Computed values

Task: estimate the DFT-PBE result for RuCoNi2Al5 (space group Pmm2, No. 25).
Answer: DOS within ~0.2 eV of EF 0.679 states/eV per atom, near-EF spin polarization -16.86 % and largest on-site spin moment 1.231 μB

Task: estimate the BLYP result for FePtPdNi (space group Pmmm, No. 47) ((010) biaxial strain, ε∥ = -3.6%, ε⊥ = 0).
Answer: net spin moment 1.12 μB/atom

Task: estimate the GW (G0W0 from PBE) result for NaInS2 (space group R-3m, No. 166).
Answer: theoretical band gap 2.84 eV
When it is measured, the band gap is 2.3 eV.

Task: estimate the hybrid DFT (HSE06) result for W3MoSe4Te3S (space group Pm, No. 6) (+2.25% [100]/[010] shear strain).
Answer: theoretical smallest valence-to-conduction band gap at the same k-point 1.249 eV